Simulation summary

Within rVV10, a 2D slab of Sn3S4Se2 (space group R3, #146) (1 layer) (remark: doubtful) is found to have an electron affinity of 5.36 eV.

Within mBEEF, a (110)-oriented surface of Cu2O3 (copper sesquioxide) (space group Fdd2, #43) (11.2 Å film) is found to have an electron affinity of 7.37 eV.

Within r²SCAN, the K6O2Se (11-20) surface (space group P-31m, #162) (10.3 Å film) is found to have an electron affinity of 0.95 eV.

the RbHgBr3 (110) surface (space group C2/m, #12) (8.3 Å film) was studied in WC, where its electron affinity equals 4.07 eV.

The (100) surface of Ca2MgSbBi (space group Cmc21) (9.4 Å film) was studied in N12-SX, where its electron affinity equals 3.01 eV.

the RbNaSe (100) surface (space group P4/nmm, #129) (9.6 Å film) was studied in MGGAC, where its electron affinity equals 1.02 eV.

the Ba2CdAsBi (110) surface (space group Cmc2_1, #36) (18.3 Å film) was studied in LDA, where its electron affinity equals 1.96 eV.

the MgSnZn2O4 (010) surface (space group Cm, #8) (8.4 Å film) was studied in LDA, where its electron affinity equals 3.39 eV.

Within r²SCAN, the Cs2PoCl2Br4 (101) surface (space group I4/mmm, #139) (6.3 Å film) is found to have an electron affinity of 3.38 eV.

Within r²SCAN, the (110) surface of MgO2 (space group Pa-3) (6.8 Å film) is found to have an electron affinity of 2.37 eV.

Within HSE12s, the CsCl2 (100) surface (space group I4/mmm, #139) (9.4 Å film) is found to have an electron affinity of 3.01 eV.

Within HSE06, a (110)-oriented surface of NiMoO4 (nickel(II) molybdate) (space group Cmcm, #63) (9.4 Å film) is found to have an electron affinity of 3.30 eV.

the Fr5Br2I3 (110) surface (space group C2/m, #12) (10.1 Å film) was studied in r²SCAN, where its electron affinity equals 1.41 eV.

Within LDA, a 2D slab of InGaSeTe (space group P6_3mc, #186) (2 layers) (remark: doubtful) is found to have an electron affinity of 4.94 eV.

A (100)-oriented surface of TlGaSe2 (thallium gallium selenide) (space group I4/mcm, #140) (15.9 Å film) was studied in WC, where its electron affinity equals 4.99 eV.

Within HSE06, the BeHg5Te6 (010) surface (space group Cm, #8) (6.7 Å film) is found to have an electron affinity of 3.73 eV.

the MgCd2S3 (10-10) surface (space group P-3m1, #164) (13.1 Å film) was studied in PBEsol, where its electron affinity equals 5.35 eV.

Within r²SCAN, the (11-20) surface of In2Ga2AsSb3 (space group P3m1) (8.8 Å film) is found to have an electron affinity of 3.79 eV.

The (010) surface of SnPtS2Te2 (space group Imm2) (7.8 Å film) was studied in r²SCAN, where its electron affinity equals 4.92 eV.

the CaMg2AsSb (11-20) surface (space group P3m1, #156) (11.2 Å film) was studied in r²SCAN, where its electron affinity equals 3.12 eV.

Within PBEsol, neutral antisite Se on the In sublattice in a sheet of InSbSSe2 (35-atom cell) (remark: doubtful: the cell isn't fully relaxed) is found to have an electron affinity of 4.68 eV.

Within r²SCAN, the Na2Li2SrP2 (11-20) surface (space group R-3m, #166) (6.6 Å film) is found to have an electron affinity of 2.55 eV.

Within HSE06@PBE, the (100) surface of MgZn2S3 (space group I-4m2) (3.8 Å film) is found to have an electron affinity of 3.00 eV.

Cl-site S in a sheet of Li2HfCl6 (lithium hexachlorohafnate) (1 in 24) was studied in PBEsol, where its electron affinity equals 6.57 eV.